Computed values

Task: estimate the rev-vdW-DF2 result for an additional adsorbed I atom on IrSi(011) (setting b < a < c) with Si termination and a precoverage of 8.3 I per nm² (1.57 nm² cell) (remark: the layer rearranges into a higher form than its reference, and a lower one may exist).
Answer: shortest I-Si distance (adsorbate I, surface Si) 2.69 angstrom

Q: What does HSE06 ΔSCF on r²SCAN geometries give for a Ga atom (neighbours O at 1.85, 1.87, 1.91, 1.97 and 2.09 Å; nearest metal Ga at 2.87 Å) in non-crystalline In-Ga oxide of metal composition In:Ga = 1:5 (defect-free, quenched sample 3) (remark: not checked against measurements; a learned potential made the glass)?
A: The Ga 2p chemical shift in binding energy, referenced to the average of all Ga sites in the defect-free film is -0.10 eV.

Task: estimate the RPBE//r²SCAN+rVV10 result for the reaction 1/2 F2(g) → F(surface) on initially clean Nb(110) after adsorption of 6.5 F atoms per nm² (0.92 nm² cell) (remark: r2SCAN+rVV10 missed its lab check).
Answer: average ΔE of reaction over the coverage range from zero to the present coverage -4.40 eV and mean energy change of the reaction on going from 4.3 nm⁻² to this coverage -4.44 eV

Q: What does RPBE on r²SCAN geometries give for dissolved Pd in TaN [P-6m2] (rich limits set by the pure elements or spontaneous vacancies, ignoring other compounds) (remark: not checked against measurements)?
A: The equilibrium E_a for interstitial diffusion from the ground-state site, Ta-rich is 9.69 eV and the equilibrium E_a for interstitial diffusion from the ground-state site, N-rich is 11.58 eV.

Task: estimate the PBEsol on r²SCAN+rVV10 geometries result for perovskite SrZrO3 with 2 Nb for Zr and 1 Sr vacancy in 8 formula units (lowest arrangement found, stress-free, space group P1, pseudocubic axes a ≤ b ≤ c) (remark: this method missed its lab check).
Answer: ε_∞,aa 4.87, high-frequency dielectric constant along b 4.85 and electronic (ion-clamped) permittivity along c 4.92

Task: estimate the ωB97M-V/SMD//B3LYP-D4 result for the aqueous cleavage of the Sc-N bond of ScF2(H2O)-NHSc(OH)2(H2O) (a cluster model of ScN) by acid hydrolysis with H3O⁺ (3 further explicit waters, etchant at 1 mol/L, hydrolysis) (remark: this method missed its lab check; includes the metal's uptake of water; the metal may hold too few waters; forms with a further bridge, which can be much lower, were left out).
Answer: Gibbs free energy of the reactant complex relative to the separated reactants at 25 °C -136.8 kJ mol⁻¹, Gibbs free energy of the TS relative to separated reactants, Sc-N cleavage with H transfer, at 25 °C -76.4 kJ mol⁻¹ and Gibbs free energy change from the separated reactants to the product complex at 25 °C -177.9 kJ mol⁻¹

Q: What does r2SCAN give for an O vacancy close to the o-HfO2(100)/a-SiO2 heterointerface (0.3 Å into the orthorhombic HfO2 from interface 1, total charge 0, reaction: the O vacancy + H2 → 2 H on its cations) (remark: one path at one site in one model; the bonds that change differ from those named; not checked against measurements)?
A: The forward barrier height is 1.33 eV, the activation energy for the reverse reaction, E_a,r is 1.85 eV and the energy change of the reaction (products minus reactants) is -0.52 eV.

Task: estimate the DD-PBE0 on HSE06 geometries result for In on Hf's site next to S on O's site in monoclinic HfO2 [P21/c] (charge 0, spin 1/2, on the O site with 3 Hf at a mean 2.08 Å, about C1 symmetry) (remark: this charge is never the stable one).
Answer: spin population summed over all Hf atoms 0.02 electrons, spin population summed over all In atoms 0.01 electrons, spin population summed over all O atoms 0.50 electrons and spin population summed over all S atoms 0.47 electrons

Q: What does HSE06 ΔSCF on r²SCAN+rVV10 geometries give for a surface N atom (bonded to H and Si, and to Sb of the adsorbate; accepting an H bond from N, donating an H bond to N; level with the adsorbate-free surface's top heavy atom) beside the adsorbed product of the step N-H* + Sb(OEt)3 → N-Sb(OEt)2* + EtOH on β-Si3N4(0001) surface with 6.0 NH2 and 6.0 NH groups per nm² (coverage 0.67 per nm²) (remark: its lab check passed, but had no case like this; the product may have lower forms; less sure, as electrons probably drifted into a level that the hole pulls down)?
A: The N 1s core-level binding energy (CLBE, from the surface's pre-adsorption vacuum level, aligned to one measured peak) is 401.27 eV and the XPS chemical shift of N 1s from the substrate component is 0.84 eV.

Q: What does HSE06 ΔSCF on r²SCAN+rVV10 geometries give for a surface F atom (bonded to Al; accepting an H bond from N; 0.1 Å below the adsorbate-free surface's top heavy atom; F-Al 1.67 Å; one of 3 alike) beside intact adsorbed NH3 on F/AlN(0001) at θ = 0.75 F per surface Al (coverage 1.00 per nm²) (remark: its lab check passed, but had no case like this; the slab has an unscreened polarization field; the slab's own field lowers the top's lines by roughly 0.55 eV against the substrate's; a bond of the surface opens)?
A: The F 1s core-level binding energy (CLBE, from the surface's pre-adsorption vacuum level, aligned to one measured peak) is 690.56 eV.

Task: estimate the rev-vdW-DF2 result for a cluster of 2 silver atoms on a silanized, (101)-oriented α-cristobalite SiO2 substrate with 2.4 trimethylsilyloxy and 2.4 OH groups per square nanometre (lowest form found, unreacted with the surface) (remark: the same calculation in r2SCAN+rVV10 missed its lab check; an atom lies within the surface).
Answer: E_b = [n E_adatom/slab − E_cluster/slab − (n − 1) E_slab]/n 0.90 eV, energy to remove one atom from the cluster as an isolated adatom 1.81 eV, formation energy per atom with respect to bulk metal 1.55 eV and cohesive energy per atom of the adsorbed cluster, including its bonding to the surface, vs. free atoms (positive = bound) 1.21 eV

Task: estimate the rev-vdW-DF2 result for Si/Ti-terminated TiSi(210) with one Ti atom 0.4 Å below the surface replaced by Zr (axes b < c < a) (remark: this method missed its lab check on pure metals).
Answer: substitution energy of Zr for Ti relative to bulk Zr and bulk Ti -0.10 eV and energy of the impurity at this site relative to the same kind of site 5.1 Å deep (negative means more stable here) -0.07 eV

Q: What does RPBE give for Nb diffusion along the bcc Mo Σ3[1-10](111) STGB (remark: the same calculation in r2SCAN missed its lab check)?
A: The segregation energy from the energetically most favorable site in bulk molybdenum (negative if exothermic) is -0.04 eV.

Task: estimate the RPBE ΔSCF on r²SCAN+rVV10 geometries result for a C atom (bonded to 3 H, and to 2 Co of the surface) of intact adsorbed AlMe2Cl on adsorbate-free Co(0001) (coverage 1.19 per nm²) (remark: not checked against measurements; partly dissociated, with a bond stretched by over 18%; at best metastable, as a reacted form is lower).
Answer: ΔBE(C 1s) vs. C bonded to 3 H and Al in AlMe2Cl(g) (adsorbate-free surface work function added) -1.05 eV

Task: estimate the HSE06 result for an O vacancy complexed with added fluorine near the interface of an Al2O3 film with its Ge(001) substrate (0.4 Å into the amorphous Al2O3 from interface 1, the upper (001) face of Ge against Al2O3) (remark: one site in one model; this method missed its lab check).
Answer: Fermi-contact term A_iso for Ge-73, atom of highest spin density, q = 0 -352.4 MHz

Task: estimate the HSE06-D3(BJ)//r²SCAN+rVV10 result for the reaction Zr* + 4 F* + CF3COOH(g) → ZrF3(CF3COO)(g) + HF(g) at the added Zr atom (originally bonded to 6 F) on β-ZrF4(100) bearing one additional ZrF4 unit (1.54 nm² cell) (remark: r2SCAN+rVV10 missed its lab check on which materials etch).
Answer: energy change of the overall reaction per etched atom 1.91 eV

Q: What does PBE0-D3(BJ)/SMD//B3LYP-D4 give for the aqueous cleavage of the Si-H bond of Si(SiH3)3-H (a cluster model of silicon) by HF (2 further explicit waters, etchant at 1 mol/L, associative path) (remark: this method missed its lab check)?
A: The Gibbs free energy of the reactant complex relative to the separated reactants at 25 °C is 30.1 kJ mol⁻¹, the ΔG of the adduct intermediate with respect to the separate reactants at 25 °C is 112.7 kJ mol⁻¹, the ΔG(separated reactants → TS2) at 25 °C (2 H transfers with Si–H bond breaking) is 125.5 kJ mol⁻¹ and the Gibbs free energy change from the separated reactants to the product complex at 25 °C is -6.6 kJ mol⁻¹.

Task: estimate the PBEsol ΔSCF on r²SCAN+rVV10 geometries result for a surface Cu atom (bonded to O, and to O of the adsorbate; 0.6 Å below the adsorbate-free surface's top heavy atom) beside intact adsorbed EtOH on clean Cu2O(111) surface (coverage 0.81 per nm²) (remark: its lab check passed, but had no case like this; another termination may be more stable; the surface is metastable, as it has a lower form; includes a rearrangement of the slab; less sure for a transition metal in a compound).
Answer: XPS chemical shift of Cu 2p3/2 from the substrate component 0.28 eV

Task: estimate the harmonic transition-state theory on RPBE//rev-vdW-DF2 result for the reaction SiI2CH2CHCH2* → CH2CHCH2* + SiI2* on Co/Si-terminated CoSi2(110) (remark: an adsorbate has partly split; no saddle, and the path may rise further).
Answer: 300 °C reverse rate constant per site at unit coverages, log10(k/s⁻¹) 8.7

Task: estimate the r²SCAN+rVV10 result for SiH3(NMe2) adsorbed on a free monolayer of MoSe2 (coverage 0.66 per nm², intact) (remark: not checked against measurements).
Answer: binding energy to the surface (negative if bound) -0.45 eV

Task: estimate the RPBE//r²SCAN+rVV10 result for the etch step (*C)3CH + Cl(g) → (*C)3C• + HCl(g) (Cl• taking H) on diamond(111) fully terminated by H, one per top-layer C atom (0.88 nm² cell) (remark: not checked against measurements; the gas has taken charge in one state, which semilocal DFT tends to put too low; without the halogen atom's spin-orbit coupling).
Answer: ΔE_ads before reaction (negative if bound) -1.07 eV

Q: What does ωB97M-V/SMD//B3LYP-D4 with no outer waters give for [TaO(C6H4O2)(OH)3]2- (solvent: water) (octahedral, singlet, ligand bound by 2 phenolic O; ligand, in any protonation state: catecholate)?
A: The lowest Wiberg bond order from Ta to the ligand's phenolic O is 0.37, the highest Wiberg bond order from Ta to the ligand's phenolic O is 0.56, the Ta–O(oxo) Wiberg bond order is 1.58, the lowest Ta–OH WBI is 0.66 and the max. WBI(Ta–OH) is 0.72.

Task: estimate the r2SCAN result for interstitial zinc in zinc blende gallium(III) phosphide (in the lowest form on its migration path) (remark: not checked against measurements).
Answer: isotropic elastic dipole in charge state +2 with the Fermi level at the VBM (positive for lattice expansion) 9.3 eV

Task: estimate the r²SCAN+rVV10 result for the band of the rock of CH3 bonded to C (mixed with the twist of CH2 bonded to C and two Ru; the 4th highest in wavenumber of 4 such; one mode per cell) at the reacting site after the step ZnEt2 → ZnEt* + Et* on Ru(0001), with a quarter layer of O in hcp hollows (2×2) (1.0 nm² cell) (remark: not checked against measurements; the product may have lower forms).
Answer: infrared band strength per cell for out-of-plane polarisation 0.0 km/mol